Calculated properties

When BaTl2S2Se2 [Cccm] is calculated with MACE-MPA-0 (machine-learned potential) (remark: without LO-TO splitting), the highest zone-center phonon frequency is 274 cm⁻¹.
When CsZn₄BiAs₂ [No. 123] (uniaxial strain ε = -2% along [001]) is calculated with hybrid DFT (HSE06) (remark: without LO-TO splitting), the highest zone-center phonon frequency is 216 cm⁻¹.